First-principles data

Formula  Space group  Case  Functional  Remark  Result
Zr₂Si  No. 140  (101) slab, 10.3 Å thick film  PET-OMat-S (machine-learned potential)  -  surface energy per unit area 1.88 J m⁻²
CsLuS₂  No. 166  (11-20) slab, 5.9 Å thick film  DFT (r2SCAN)  -  theoretical direct band gap 2.237 eV
chalcopyrite CdSnP2  I-42d  (110) surface, 8.3 Å film  optB88-vdW  -  surface energy per unit area 0.73 J m⁻²
RuAl₂  No. 70  Hg_Al, 1 in every 16 substituted  WC  doubtful: it includes the strain energy of another functional's geometry  substitutional energy 2.47 eV
S  No. 221  -  DFT (LDA)  -  mean density of states in a window of roughly ±0.4 eV centred on E_F 0.444 states/eV per atom
Ge₂Sn₃SiN₈  No. 6  C_N (site 3 of 8), 6.25% C doping  DFT (r2SCAN)  -  theoretical widest band gap in the vicinity of the Fermi level 1.232 eV; theoretical E_LUMO − E_HOMO 1.232 eV
Sc₄InN₅  No. 71  -  hybrid DFT (HSE06)  -  theoretical direct band gap 1.907 eV
Ba3N  P-31m  neutral N vacancy, 24-atom cell  DFT (r2SCAN)  -  average nearest-neighbor outward relaxation at the defect site 0.242 Å; maximum host-atom displacement 0.253 Å